layered hexagonal (held flat) Al0.67Sc0.33N with Y on 16.7% of the cation sites, clamped to the wurtzite phase's (0001) plane at -2% biaxial strain, one quasi-random Al24Sc16Y8N48 cell | r2SCAN+rVV10 | volume per cation site: 22.46 Å³ | axial ratio: 1.397 | σ_∥ (mean in-plane stress, tensile positive): -22.9 GPa
ordered In0.5Al0.5P (space group P-4m2), interstitial Mo | r²SCAN | QTAIM charge of the Mo atom with the defect in the +3 charge state: 0.91 e | QTAIM charge of the Mo atom with the defect in the +2 charge state: 0.63 e | QTAIM charge of the Mo atom with the defect in the +1 charge state: 0.30 e | QTAIM charge of the Mo atom with the defect in the 0 charge state: 0.12 e
m-HfO2, complex formed by substitutional Si on the Hf site and substitutional W on the Hf site, charge -1, spin 1/2, about C1 symmetry, nucleus: O with 1 Si at 1.68 Å and 2 Hf at 2.10 to 2.18 Å, 3.75 Å from the atom with the most spin | r2SCAN on HSE06 geometries (remark: may be spin-contaminated; in a test radical the isotropic part was over 25% off the all-electron value) | ¹⁷O hyperfine coupling (A_xx + A_yy + A_zz)/3: 45.6 MHz | A_dip(¹⁷O) (A∥ = A_iso + 2A_dip): 8.80 MHz
bare W(110), Si atom (bonded to 2 Cl, and to 4 W of the surface) of intact adsorbed SiH2Cl2, coverage 0.88 per nm² | PBEsol ΔSCF on r2SCAN+rVV10 geometries (remark: not checked against measurements; at best metastable, as a reacted form is lower) | vacuum-referenced Si 2p3/2 binding-energy shift (work function of the adsorbate-free surface added) vs. gas-phase SiH2Cl2 (Si bonded to 2 H and 2 Cl): -2.76 eV
slab model of the monoclinic Hf0.5Zr0.5O2 (001) surface (P21/c, free-standing, 6 cation layers), Hf and Zr in alternate planes, 2×1 cell, bare, doped with 1 Ce for Hf per 53 Å² cell, dopants in the middle layers | r2SCAN+rVV10 (remark: not checked against measurements) | mean Ce ECoN: 6.4 | mean cerium bond length ⟨d⟩: 2.268 Å | avg. Ce partial charge (Bader): 2.38 e | average change in bond vectors far from the dopants: 0.07 Å
SiO2/Si(001) under 1.5% biaxial compressive strain, Si vacancy (charge +1; spin moment 1 μB; 2.1 Å into the Si from the interface; nearest its centre are Si at 1.3 Å, Si at 2.0 Å and O at 2.2 Å) in a stack | PBEsol on HSE06 geometries (remark: atoms' shifts narrowly missed their lab check; one small model of the interface) | initial-state Si 2p BE shift due to the defect for the atom with the 3rd highest of 3 distinct values 4.0 Å from its center: 0.21 eV | initial-state Si 2p core-electron binding energy shift (ΔCEBE) induced by the defect on one atom lying 4.0 Å from its centre, the 2nd of 3 classes at that radius from highest to lowest value: 0.31 eV | defect-induced initial-state Si 2p binding-energy shift for one atom 4.0 Å from the defect center (highest value among 3 site types at that distance): 0.40 eV | change in initial-state Si 2p binding energy caused by the defect at one atom 4.1 Å from its centre: 0.17 eV
ordered Hf0.5Zr0.5O2 (space group Pc), substitutional Al on the Hf site, total magnetic moment 1 μB for q = 0 and 0 μB for q = -1 | DD-r2SCAN (remark: the same atoms are lower as another defect; such values missed their lab check) | emission bandwidth at 0 K for electron capture by a center of charge 0: 0.58 eV
2H-MoS2, complex formed by substitutional Nb on the Mo site and substitutional O on the S site, 2H polytype, at the measured lattice, charge -1, atom: Mo with 1 O at 2.07 Å and 5 S at 2.39 to 2.41 Å, 2.1 Å from the defect | r²SCAN | QTAIM atomic charge of Mo in the ground state: 1.37 e | Δq_Bader(Mo) relative to the pristine bulk: 0.11 e
HfB2 (space group P6/mmm), W on Hf's site | PBEsol on r2SCAN geometries (remark: not checked against measurements; may not be converged with the cell's size) | solution energy of W relative to bulk W and bulk Hf: 2.73 eV
a-Ga-Zn-O (cation ratio Ga:Zn = 2:1), O atom (neighbours Ga at 1.84 Å (which has 3 O), Ga at 1.88 Å (4 O), Ga at 1.93 Å (5 O); 2.86 Å from the defect) at an O vacancy holding one H (charge 0; as H on metal; the missing O was bonded to 2 Ga and 1 Zn; nearest metals Ga at 1.8 Å, Zn at 2.0 Å, Ga at 2.4 Å, Ga at 2.6 Å and Zn at 3.2 Å) | HSE06 on r2SCAN geometries (remark: a learned potential made the glass; it may ionize in a larger cell; this form is never the stable one in HSE06) | N_s↑ − N_s↓ in the atom's PAW sphere: 0.005 electrons | atomic p spin population (PAW sphere): 0.043 electrons
gaseous GeH3(OSiMe3), name: (trimethylsiloxy)germane | G0W0@ωB97X-D3(BJ)//ωB97X-D3(BJ) | IE of occupied level 1, numbered from the top with degenerate levels merged: 10.3 eV | IE of occupied level 2, numbered from the top with degenerate levels merged: 10.6 eV | IE of occupied level 3, numbered from the top with degenerate levels merged: 11.8 eV | IE of occupied level 4, numbered from the top with degenerate levels merged: 13.1 eV | IE of occupied level 5, numbered from the top with degenerate levels merged: 13.2 eV | IE of occupied level 6, numbered from the top with degenerate levels merged: 13.6 eV
O vacancy near the interface of SiO2 on the (0001) and (000-1) faces of 4H-SiC, 1.2 Å into the amorphous SiO2 from interface 2, the C face, (000-1), of 4H-SiC against SiO2, total charge 0, reaction: among the atoms of Si-Si + H2, a step that breaks H-H and forms Si-H and Si-H | r2SCAN+rVV10 (remark: one path at one site in one model; not checked against measurements) | initial-state energy relative to the isolated neutral site and gas-phase H2: -0.12 eV | energy of the reaction-path end point relative to the neutral site and H2 at infinite separation: -2.10 eV
solid C24H54Ge3O3 (SMILES C[C](C)(C)[Ge]1([C](C)(C)C)[O][Ge]([C](C)(C)C)([C](C)(C)C)[O][Ge]([C](C)(C)C)([C](C)(C)C)[O]1), molecular crystal, space group R-3c, 2 formula units per primitive cell, hypothetical packing copied from the Si analogue | r2SCAN-D4//rev-vdW-DF2 (remark: the same calculation in rev-vdW-DF2 missed its lab check on differences between like compounds) | static sublimation energy without vibrational contributions: 135.4 kJ mol⁻¹ | ΔH_sub(298 K) estimated as ΔE_static − 2RT: 130.4 kJ mol⁻¹ | D4 London dispersion contribution to the sublimation energy (no vibrations): 98.5 kJ mol⁻¹
TiN(001)/amorphous HfO2/TiN(001), O atom (bonded to 3 Hf at 1.99 to 2.19 Å; 2.2 Å from the defect's centre; 3.6 Å into the amorphous HfO2 from the electrode's outer plane) at interstitial F (1.7 Å into the amorphous HfO2 from the electrode's outer plane) in a stack | r2SCAN ΔSCF (remark: atoms' shifts narrowly missed their lab check; one small model of the interface; the stack has a lower, rebuilt form; includes a wider rearrangement of the stack; atoms move off their sites; the oxide's binding energies are probably too high) | Fermi-level-referenced O 1s binding energy (calibrated with one measured line): 530.95 eV
zircon-type ZrSiO4, complex formed by substitutional F on the O site and substitutional La on the Zr site, charge +1, spin 1/2, about C1 symmetry, nucleus: Si with 4 O at 1.60 to 1.65 Å, 1.65 Å from the atom with the most spin | HSE (remark: the defect's images may have set the spin's place) | site spin magnetisation (Voronoi-cell integration): -0.008 electrons | N_s↑ − N_s↓ in the atom's PAW sphere: -0.003 electrons | PAW-sphere p spin population of the atom: -0.007 electrons | integrated d spin density inside the atomic PAW sphere: 0.001 electrons
reduced-density amorphous InGaZnO4 (ρ = 4.75 g cm⁻³), Zn atom (bonded to 4 O; 3.60 Å from the defect) at an O vacancy (charge +2; the missing O was bonded to 3 In and 1 Ga; nearest metals In at 2.0 Å, In at 2.2 Å, Ga at 2.4 Å, In at 2.8 Å and Zn at 3.6 Å) | r²SCAN (remark: not checked against measurements; a learned potential made the glass; includes a lasting rearrangement of the glass; without the cell's charged background, about 0.2 eV higher per unit of positive charge; with the core hole its sign may differ) | initial-state Zn 1s core-level shift (CLS) from the mean Zn binding energy in the defect-free film: 0.50 eV | defect-induced initial-state shift in the Zn 1s binding energy of the same atom: 0.32 eV
O_1 on Ir(110) | transition-state theory on PBEsol (remark: the same calculation in r2SCAN+rVV10 missed its lab check on barriers) | k_hop,2 per path, second-easiest direction (T = 25 °C): 1.1e-07 s⁻¹ | k_hop,2 per path, second-easiest direction (T = 100 °C): 0.0012 s⁻¹ | k_hop,2 per path, second-easiest direction (T = 250 °C): 47 s⁻¹ | k_hop,2 per path, second-easiest direction (T = 400 °C): 17000 s⁻¹
uncovered (110) face of tantalum, band of the bend of CH bonded to two C and two Ta (the 2nd highest in wavenumber of 9 such; 2 modes per cell) at the reacting site after the step RuCp2 → Ru(C5H5)* + C5H5*, cell area 1.2 nm² | GGA-PBEsol (remark: not checked against measurements; the product may have lower forms) | out-of-plane IR intensity per cell: 0.0 km/mol
vapor-phase conversion of RhCl(CO) into RhH(PH2)Cl(CO) via PH3 oxidative addition | transition-state theory with Eckart tunneling on PBE0-D3(BJ)//ωB97X-D3(BJ) (remark: the same calculation in ωB97M-V missed its lab check on rates; in ωB97M-V at 300 °C it's limited by collisions, so only an upper bound; needs a change of spin, so may be far slower; another path, which needs no crossing of spins, may set the rate; overstated, as the saddle lies below the reactants; may be far slower at low pressure) | log10 of the high-pressure-limit rate constant (cm³ molecule⁻¹ s⁻¹) for the singlet pathway at 100 °C: -9.4 | log10 of the high-pressure-limit rate constant (cm³ molecule⁻¹ s⁻¹) for the singlet pathway at 200 °C: -9.3 | log10 of the high-pressure-limit rate constant (cm³ molecule⁻¹ s⁻¹) for the singlet pathway at 300 °C: -9.3 | log10 of the high-pressure-limit rate constant (cm³ molecule⁻¹ s⁻¹) for the singlet pathway at 400 °C: -9.3
Ta segregant at the coincidence interface between Rh(111) and β-Si3N4(0001), 1.56 nm² of interface per solute atom, surface cell ratio 25:3, relative rotation 30°, residual Si3N4 strain 2% / 2% | r²SCAN (remark: not checked against measurements; an idealized interface, with no sites tried inside the Si3N4; the host has moments that may be an artifact; the fracture surfaces are metastable) | solute free-surface segregation energy, Rh fracture surface vs bulk Rh substitutional site (negative if favourable): -0.47 eV
AlAs (space group F-43m), Al recoil, E_recoil = 17.2 eV, single run, T = 0 K, N = 144 atoms, CN = 4 (As), PKA direction [1 1 0.17], 28° off the PKA→As bond vector, impact parameter b = 0.5 Å to Al 4.0 Å ahead | r2SCAN molecular dynamics | displacement of the primary knock-on atom from its lattice site at 36.48 fs: 2.57 Å | displacement of the primary knock-on atom from its lattice site at 54.83 fs: 3.44 Å | displacement of the primary knock-on atom from its lattice site at 81.4 fs: 3.94 Å | displacement of the primary knock-on atom from its lattice site at 123.01 fs: 4.69 Å | displacement of the primary knock-on atom from its lattice site at 184.17 fs: 5.00 Å | displacement of the primary knock-on atom from its lattice site at 273.57 fs: 5.15 Å
aqueous conversion of [ScBr(H2O)5]²⁺ (octahedral, singlet) to [ScBr(H2O)7]²⁺ (square antiprismatic, singlet), atom balance closed with H2O(liq) | ωB97M-V/SMD//B3LYP-D4 with no outer waters (remark: not checked against measurements) | standard Gibbs energy change (ΔG°, 25 °C): 13.1 kJ mol⁻¹
hydroxylated α-cristobalite SiO2(101) (single silanols, 4.9 OH/nm²), reaction Zn-O-H* + Sn(NMe2)4 → Zn-O-Sn(NMe2)3* + HNMe2 (next cycle's ligand exchange; following O-H* + ZnMe2 → O-ZnMe* + CH4 and then O-ZnMe* + H2O → O-Zn(OH)* + CH4; the grafted Zn is bonded to one O and one OH of the surface), 1.63 nm² supercell | r2SCAN+rVV10 | length of the newly formed Sn–O bond in the product: 1.95 Å
cubic In2O3, complex formed by substitutional Ga on the In site and an In-site vacancy, on In bonded to 6 O at 2.19 Å on average and In bonded to 6 O at 2.19 Å on average, magnetization 1 μB per cell at charge -2 and 0 μB per cell at charge -3, not the lowest-energy form at charge -3 | r²SCAN (remark: one charge is never the lowest (negative U); such energies were too low in their lab check) | E_abs for electron photoemission to the conduction band from q = -3 (vertical): 0.76 eV